* SiH2(NHtBu)2 adsorbed on bare Si(100), with buckled dimers (p(2×2)), coverage 0.42 per nm², reacted: split into SiC8H21N2 (on Si) and H (on Si), 1 Si-H bond opened: RPBE-D3//r²SCAN+rVV10 (remark: the same calculation in r2SCAN+rVV10 missed its lab check; other products may be lower) adsorption energy of the reacted state relative to the gas-phase molecule (negative if exothermic) -2.83 eV
* CO$_2$ adsorbed on Si-CH$_3$-terminated a-SiO$_2$ (4.1 Si-CH$_3$ nm⁻²), coverage 0.69 per nm², reacted: C2H3O2 (with CH3 from the surface, on Si): ωB97M-V//r²SCAN+rVV10 (remark: not checked against measurements; one small patch, and a learned potential made the glass; other products may be lower) adsorption energy of the reacted state relative to the gas-phase molecule (negative if exothermic) -0.85 eV